DFT results

MnFe2Pd4Ni5 (space group Pmm2), Co_{Ni} (next to 4 Fe, 4 Ni and 4 Pd), 20% Co | GGA-PBEsol | lattice constant a: 3.625 Å | lattice constant b: 3.659 Å | lattice constant c: 11.11 Å | mean distance from the doped site to its 12 nearest neighbours: 2.558 Å | change in volume per atom: -0.021 %
CsCl-type HfRu (110) surface, 9.2 Å film | GGA-PBE | density of states within about 0.2 eV of the Fermi level: 0.604 states/eV per atom
zinc-blende HgSe (110) surface, 4.4 Å film | GGA-PBE | mean distance to the nearest neighbour: 2.614 Å | distance between the film's outermost nuclei: 2.625 Å | shortest distance between two atoms: 2.614 Å
PtCuAl3 (space group P3m1) | SevenNet-0 (machine-learned potential) | volume: 15.7 Å³/atom
HfTa2NbC3 (space group R3m), Nb_{Ta}^0 (6-fold site), 28-atom cell, from the pure elements | PET-OMAD-S (machine-learned potential) | defect formation energy: 0.15 eV
Ge2Si (space group I4/mmm) | DFT-LDA | volume: 17.0 Å³/atom
BaSrF2I2 (space group Imma) | HSE06@PBE | theoretical band gap: 5.22 eV
CaAlAs (11-20) surface (space group P3m1), 4.0 Å film | DFT-LDA | electron affinity: 3.02 eV
FeCoNi (space group Imm2) | PET-OMat-S (machine-learned potential) | volume: 11.1 Å³/atom
antifluorite Mg2Ge | LAK (remark: doubtful: it includes the strain energy of another functional's geometry) | energy of formation: -0.22 eV/atom; vs observed: formation enthalpy -115 kJ/mol (298 K, derived from thermodynamic data)
Ga2GeSiO7 (space group Cm) | MACE-MPA-0 (machine-learned potential) | energy of formation: -2.17 eV/atom
GaS, As substituting for S in a sheet, under +1.2% of biaxial strain in its plane, 12.5% As | AM05 (remark: doubtful) | ionization energy: 5.54 eV
Pt2GeSi (010) surface (space group Pmc2_1), 6.0 Å film | GGA-PBE | theoretical band gap: 0.00 eV
Cd3HgZn2Se6 (space group P3m1), neutral Cd vacancy (site 3 of 3), 36-atom cell | GGA-PBE | theoretical gap between filled and empty levels: 0.000 eV
R8 Ge (space group R-3) | AM05 | density of states within about 0.2 eV of the Fermi level: 0.132 states/eV per atom
In4Ga2Al2SbAs7 (space group Amm2) | PBE+D3(BJ) (remark: doubtful: the gap is so narrow that the bands may be crossed or inverted) | theoretical band gap: 0.11 eV
CuZn2As2O8 (001) surface (space group P-1), 6.3 Å film | PBE+D3(BJ) | net moment: 0.08 μB/atom
CsHgF3 (space group P4/mmm), V_{Cs}^0, under -1.2% of biaxial strain in the (001) plane, 30-atom cell, from the pure elements | DFT-LDA | defect formation energy: 6.10 eV
Bi4InSbTe9 (space group Cm) | MACE-MPA-0+D3(BJ) (machine-learned potential) | energy of formation: -0.23 eV/atom
trigonal Te (10-11) surface (space group P3_121), 11.6 Å film | MACE-MPA-0 (machine-learned potential) (remark: doubtful) | surface energy: 0.37 J/m2
Ga2PSb (11-20) surface (space group P3m1), 6.2 Å film | GGA-PBEsol | electron affinity: 4.58 eV
β-cristobalite SiO2 (110) surface (space group I-42d), 7.1 Å film | HSEsol | ionization energy: 9.39 eV; vs observed: SiO2 (amorphous): ionisation energy 9.4 eV
NaBiAsBr (space group R3m), V_{Bi}^0, 28-atom cell, from the pure elements | DFT-LDA (remark: doubtful: it includes the strain energy of another functional's geometry) | defect formation energy: 3.07 eV
4H diamond (C), (0001) facet, 16.5 Å film, hydrogen-capped | r²SCAN | ionization energy: 3.30 eV